[HSE06 (partly with r2SCAN force constants) + T-matrix and Boltzmann transport] 3C-SiC (F-43m), Pd on C's site, charge +2, no free-carrier scattering, 1e20 defects/cm³ (remark: the same calculation in r2SCAN missed its lab check on dopants that give free carriers; the defect's scattering is probably a little low; from a small supercell, whose images affect the defect strongly): mean phonon-defect scattering rate τ⁻¹ at 2 THz from the force-constant perturbation VK alone = 0.32 ns⁻¹, mean phonon-defect scattering rate τ⁻¹ at 3 THz from the force-constant perturbation VK alone = 4.3 ns⁻¹, mean phonon-defect scattering rate τ⁻¹ at 4 THz from the force-constant perturbation VK alone = 420 ns⁻¹, mean phonon-defect scattering rate τ⁻¹ at 6 THz from the force-constant perturbation VK alone = 29 ns⁻¹, mean phonon-defect scattering rate τ⁻¹ at 8 THz from the force-constant perturbation VK alone = 92 ns⁻¹, mean phonon-defect scattering rate τ⁻¹ at 12 THz from the force-constant perturbation VK alone = 100 ns⁻¹
[r2SCAN+rVV10] bare TiN(100), MoCl5 adsorbed on a full inhibitor layer of butylamine (bound by BuNH2 → C4H10N* + ½ H2; 5.6 per nm²), 1.78 nm² cell (remark: not checked against measurements; the adsorbed precursor is ionized, so this holds only at about one per cell): molecular adsorption energy (negative if bound) = -1.61 eV
[harmonic transition-state theory on optB88-vdW//rev-vdW-DF2] decomposition of surface-bound HCOOH to surface-bound HCOO and H on Mo(110) with 8.9 coadsorbed Cl atoms per nm², A = 1.12 nm² (remark: the same calculation in rev-vdW-DF2 missed its lab check on clean surfaces' barriers; the layer rearranges into a higher form than its reference, and a lower one may exist; any barrier to entering the layer is left out): log10(reaction probability per collision from the gas) at 300 °C, site blocking by the layer ignored = -5.8
[LAK on r2SCAN geometries] N-doped 3C-SiC (F-43m, 4.5×10²⁰ cm⁻³, 0.926% of C sites substituted), neutral dopants arranged periodically, fixed undoped r2SCAN cell, without spin-orbit interaction (remark: not checked against measurements): ratio of doped to pristine band group velocity at the Fermi level, with supercell folding corrected for = 1, unfolded spectral weight at the Fermi wave vector kF = 94 %, nitrogen admixture in the band at the Fermi energy = 1.0 %, wavefunction weight of the undoped band on the replaced atom at kF = 0.2 %
[harmonic transition-state theory on rev-vdW-DF2] Ir(cyclo-CCHCHCHCH)(CH2CHCHCH2)* → Ir(CH2CHCHCH2)* + cyclo-CCHCHCHCH* on Ir(211) (remark: this method missed its lab check on barriers): log10(kf/s⁻¹) at 200 °C = -1.8, log10(kf/s⁻¹) at 300 °C = 0.9, log10(kf/s⁻¹) at 400 °C = 2.8, log10 of the backward rate constant in site⁻¹ s⁻¹ at 300 °C and unit coverages = 1.6
[HSE06] β-Si3N4 (P63/m), Sb on N's site, charge -3, spin 1/2, on the N site with 3 Si at a mean 1.74 Å, about C1 symmetry, nucleus: Si with 3 N at 1.78 to 1.84 Å and 1 Sb at 2.49 Å, 2.49 Å from the atom with the most spin (remark: this charge is never the stable one): spin density integrated over the atom's Voronoi cell = 0.149 electrons, PAW-sphere s spin population of the atom = 0.010 electrons, net p-electron spin within the atom's projector augmented-wave sphere = 0.029 electrons, d-orbital spin population in the atom's PAW sphere = 0.020 electrons
[HSE06] V_O with added F near the a-HfO2/a-InGa3Zn2O8 interface, 0.7 Å deep in a-InGa3Zn2O8, measured from interface 2 (remark: one site in one model; a lower structure may be missing; not checked against measurements): fluorine binding energy (positive when bound, relative to the free atom) for EF at the top of the valence band of amorphous InGa3Zn2O8 = 2.20 eV, binding energy Eb referenced to an isolated F atom, positive for a bound state, for the Fermi level at the middle of the amorphous InGa3Zn2O8 band gap = 3.63 eV, E_bind of F (isolated-atom reference, positive = stable against loss of the atom), EF at the amorphous InGa3Zn2O8 CBM = 5.06 eV
[TASK] interstitial O near the interface of amorphous HfO2 on amorphous InGaZn4O7, 3.3 Å into the amorphous InGaZn4O7 from interface 1, bonded to 1 O + 2 Zn at charge 0, bonded to 1 Hf + 3 Zn at charge -2 (remark: one site in one model; a metastable level in HSE06; the glass itself may hold the carrier; includes a wider rearrangement of the stack; the defect moves or rebonds away from this site; its depth differs with its charge; the same calculation in HSE06 missed its lab check): thermodynamic transition level ε(0/-1) relative to the valence band maximum of amorphous InGaZn4O7 = 0.66 eV